compound	space group	system	method	remark	result
single interstitial Rh atom in a-Hf2Si2O5N2	-	charge 0, mean over cells	r²SCAN	a learned potential made the glass	Bader charge of Rh (at the transition state of migration) 0.13 e; net spin moment (at the transition state of migration) 1 μB; distance from Rh to its nearest atom (at the transition state of migration) 2.12 Å; strain energy of the glass (at the transition state of migration) 1.57 eV
an extra Rh atom in amorphous La2O3	-	charge +1, mean over cells	r²SCAN	a learned potential made the glass	Bader charge of Rh (at the start of migration) 0.43 e; net spin moment (at the start of migration) 0.0 μB; distance from Rh to its nearest atom (at the start of migration) 2.06 Å; strain energy of the glass (at the start of migration) -0.08 eV
TiN (titanium(III) nitride)	Fm-3m	rhodium substitutional on nitrogen (Rh_N)	r²SCAN	-	Bader charge of Rh -1.27 e; magnetic moment of Rh 0 μB; relaxation volume 13.6 Å³; shortest Rh-Ti distance 2.32 Å
single interstitial Rh atom in a-GeS2	-	charge 0, mean over cells	r²SCAN	a learned potential made the glass	Bader charge of Rh (at the transition state of migration) 0.52 e; net spin moment (at the transition state of migration) 1 μB; distance from Rh to its nearest atom (at the transition state of migration) 2.31 Å; strain energy of the glass (at the transition state of migration) 2.37 eV
adsorbate-free Rh (111) facet	-	surface Rh atom (bonded to 9 Rh, and to Cl of the adsorbate; level with the adsorbate-free surface's top heavy atom; one of 6 alike) beside the adsorbed product of the step TiCl3* → TiCl2* + Cl* (earlier: TiCl4 dissociates at its bond to Cl), coverage 1.01 per nm²	r²SCAN on r²SCAN+rVV10 geometries	the product may have lower forms	Bader charge of Rh (ground state) 0.08 e; Bader charge of Rh (with the core hole, counting its charge) -0.04 e; range of the initial-state Rh 3d5/2 shifts over the like atoms (highest less lowest) 0.07 eV
Pt (platinum)	Fm-3m	Rh solute atom at an Pt lattice site, coherent TB on (111),	r²SCAN	-	Bader charge of Rh (on the site nearest the fault plane) 0.30 e; distance from Rh to its nearest atom (on the site nearest the fault plane) 2.771 Å; Bader charge of Rh (far from the fault) 0.30 e; distance from Rh to its nearest atom (far from the fault) 2.766 Å; relaxation volume (far from the fault) -1.3 Å³
NiSi	Pnma	added Rh atom, having taken the site of one Ni, which it pushed off	r²SCAN	-	Bader charge of Rh -1.17 e; magnetic moment of Rh 0 μB; relaxation volume 17.8 Å³; shortest Rh-Si distance 2.31 Å; shortest Rh-Ni distance 2.60 Å
Ni2Si (dinickel silicide)	Pnma	vacancy-assisted rhodium migration, on Ni's site, paired with a vacancy of Ni, axes b < a < c	r²SCAN	-	Bader charge of Rh (in the lowest state) -0.72 e; magnetic moment of Rh (in the lowest state) 0 μB; relaxation volume (in the lowest state) 0.6 Å³; shortest Rh-Si distance (in the lowest state) 2.35 Å; shortest Rh-Ni distance (in the lowest state) 2.62 Å
Ir	Fm-3m	Rh migration by the vacancy mechanism, on Ir's site, paired with a vacancy of Ir	r²SCAN	-	Bader charge of Rh (in the lowest state) 0.13 e; magnetic moment of Rh (in the lowest state) 0 μB; relaxation volume (in the lowest state) -5.8 Å³; shortest Rh-Ir distance (in the lowest state) 2.71 Å
single interstitial Rh atom in a-HfAl2O5	-	charge 0, mean over cells' lowest sites	r²SCAN	a learned potential made the glass	Bader charge of Rh 0.05 e; net spin moment 1 μB
additional rhodium atom in an a-C:H matrix with 36 atomic percent hydrogen	-	charge +1, mean over cells' lowest sites	r²SCAN	the glass is a bond-switching model	Bader charge of Rh 0.45 e; net spin moment 1 μB